Simulation summary

DFT (PBEsol) gives the band of the antisymmetric S-H stretch of hydrogen-bonded SH2 bonded to Zn (one mode per cell) at the reacting site after the step S-H* + MoO2Cl2 → S-MoO2Cl* + HCl on zinc-blende ZnS(110), with one H2S for each top Zn, a third of them split into SH and H (1.2 nm² cell) (remark: the product may have lower forms) an average length of the stretching bonds of 1.397 Å.

transition-state theory on HSE06//r2SCAN+rVV10 with r2SCAN+rVV10's prefactor gives the Na adatom on single-layer 1T-PtSe2 (remark: the same calculation in r2SCAN+rVV10 missed its lab check on barriers; the program warned about an electronic state; may depend on the cell and k-mesh) a single-path hopping rate in the most favourable direction at 25 °C of 5.6e+10 s⁻¹ and a single-path hopping rate in the most favourable direction at 100 °C of 1.2e+11 s⁻¹.